With LAK on r²SCAN geometries, we obtain for an O atom (bonded to 3 In and 1 Ga; 4.00 Å from the defect) at interstitial H (charge -1; as a hydroxyl; nearest metals Ga at 2.4 Å, In at 2.4 Å, Zn at 2.5 Å, Zn at 2.7 Å and In at 3.1 Å) in amorphous indium gallium zinc oxide with an atomic ratio of In:Ga:Zn = 2:2:1 (remark: such values missed their lab check; a learned potential made the glass; metals trap two of the electrons, and in HSE06 such forms are almost never as stable as charge +1; includes a lasting rearrangement of the glass) a ¹⁷O NMR quadrupolar coupling parameter C_Q of -2.75 MHz.

With r2SCAN, we obtain for an O atom (bonded to 1 In, 1 Ga and 2 Zn at 1.86 to 2.25 Å) in low-density amorphous InGaZnO₄ (5.53 g/cm³) (defect-free quenched configuration #6) (remark: such values missed their lab check; a learned potential made the glass; the sign means little, as η is near 1) a ¹⁷O NMR quadrupolar coupling parameter C_Q of 3.08 MHz and an electric field gradient asymmetry parameter of 0.97.

Calculations on an O atom (bonded to 2 In and 1 Ga at 1.94 to 2.14 Å) in amorphous ternary oxide containing indium and gallium in a mole ratio of 3 to 1 (defect-free quenched configuration #1) with r2SCAN (remark: such values missed their lab check; a learned potential made the glass) yield a ¹⁷O NMR quadrupolar coupling parameter C_Q of 2.94 MHz and an electric field gradient asymmetry parameter of 0.46.

With HSE06 on r²SCAN geometries, we obtain for an O atom (of a hydroxyl; neighbours Ga at 2.00 Å (which has 4 O), In at 2.05 Å (6 O); H at 0.979 Å; 0.98 Å from the defect) at interstitial H (charge -1; as a hydroxyl; nearest metals Ga at 2.5 Å, In at 2.6 Å, Ga at 2.7 Å, Ga at 3.0 Å and Ga at 3.1 Å) in amorphous In-Ga oxide (In:Ga = 1:5) (remark: such values missed their lab check; a learned potential made the glass; metals trap two of the electrons, and in HSE06 such forms are almost never as stable as charge +1; the sign means little, as η is near 1) a ¹⁷O NMR quadrupolar coupling parameter C_Q of 6.23 MHz and an electric field gradient asymmetry parameter of 0.97.

Calculations on an O atom (bonded to 3 Ga; 2.86 Å from the defect) at an O vacancy holding one H (charge -1; as H on metal; the missing O was bonded to 3 Ga; nearest metals Ga at 1.4 Å, Ga at 1.6 Å, Ga at 2.2 Å, Ga at 3.4 Å and Zn at 3.4 Å) in amorphous ternary oxide containing gallium and zinc in a mole ratio of 2 to 1 with r2SCAN (remark: such values missed their lab check; a learned potential made the glass; metals trap two of the electrons, and in HSE06 such forms are almost never as stable as charge +1) yield a ¹⁷O NMR quadrupolar coupling parameter C_Q of 5.47 MHz and an electric field gradient asymmetry parameter of 0.84.

Calculations on an O atom (bonded to 2 Ga and 1 Zn; 3.81 Å from the defect) at an O vacancy holding one H (charge -1; as H on metal; the missing O was bonded to 2 In and 1 Ga; nearest metals Ga at 1.8 Å, In at 1.8 Å, In at 2.0 Å, Ga at 3.2 Å and Ga at 3.2 Å) in amorphous indium gallium zinc oxide with an atomic ratio of In:Ga:Zn = 1:3:2 with HSE06 on r²SCAN geometries (remark: such values missed their lab check; a learned potential made the glass; it may ionize in a larger cell; metals trap two of the electrons, and in HSE06 such forms are almost never as stable as charge +1) yield a ¹⁷O NMR quadrupolar coupling parameter C_Q of 5.52 MHz.

Calculations on an O atom (bonded to 3 In and 1 Zn at 1.92 to 2.50 Å) in amorphous In-Zn oxide (In:Zn = 5:1) (defect-free, quenched sample 2) with HSE06 on r²SCAN geometries (remark: such values missed their lab check; a learned potential made the glass) yield a ¹⁷O NMR quadrupolar coupling parameter C_Q of -1.67 MHz.

Calculations on an O atom (bonded to 1 In and 2 Ga; 2.03 Å from the defect) at interstitial H (charge -1; as a hydroxyl; nearest metals Zn at 2.6 Å, In at 2.6 Å, In at 2.7 Å, Ga at 2.8 Å and Ga at 3.1 Å) in amorphous In-Ga-Zn oxide (In:Ga:Zn = 4:2:3) with HSE06 on r²SCAN geometries (remark: such values missed their lab check; a learned potential made the glass; it may ionize in a larger cell; metals trap two of the electrons, and in HSE06 such forms are almost never as stable as charge +1) yield a ¹⁷O NMR quadrupolar coupling parameter C_Q of -4.57 MHz.